Computed values

ωB97X-D3(BJ) gives gaseous Me-amd (name: the neutral radical of the N,N'-dimethylacetamidinato ligand) a lowest Hirshfeld spin population on one N atom of 0.44, a highest Hirshfeld spin population on one N atom of 0.49 and a Hirshfeld spin population on the C atom that bears no H of -0.07.